Te_Si in melt-quenched amorphous O0.4545Si0.3636N0.1818 (averaged over sites, E_F = E_VBM, μ_Te from trigonal Te, μ_Si from elemental Si) was studied in r2SCAN (remark: the same calculation in HSE06 failed its lab check in oxides; a learned potential made the glass), where its formation energy for q = +2 equals 7.62 eV, its formation energy for q = +1 equals 6.59 eV, its formation energy for q = 0 equals 6.55 eV and its formation energy for q = -1 equals 9.63 eV. Within r2SCAN, Ga_In in melt-quenched amorphous O0.6In0.4 (mean over sites, Fermi level at the valence band's top, against α-Ga and tetragonal In) (remark: the same calculation in HSE06 failed its lab check; a learned potential made the glass) is found to have a formation energy for q = +1 of -0.42 eV and a formation energy for q = 0 of -0.37 eV.